TASK gives interstitial O near the a-HfO₂/a-Al₂O₃ interface (charge-dependent bonding (+2: 2 Al + 1 Hf, -2: 3 Al), 1.7 Å within a-Al₂O₃ from interface 1) (remark: one site in one model; includes a wider rearrangement of the stack; its depth differs with its charge; the same calculation in HSE06 missed its lab check) a trap energy E_T − E_V for the 0/-2 transition, with respect to the a-HfO₂ valence band of 1.13 eV.